DFT results

r²SCAN+rVV10 run on bare Ge(100) in the p(2×2) buckled-dimer reconstruction, N atom (bonded to 2 C and Zr, and to Ge of the surface; one of 2 alike) of intact adsorbed Zr(NMe2)4, coverage = 0.78/nm2 finished: shortest bond length N-C = 1.47 Å, longest bond length N-C = 1.48 Å, bond length N-Zr = 2.37 Å, bond length N-Ge (to the surface) = 2.01 Å, height above the adsorbate-free surface's top heavy atom = 1.3 Å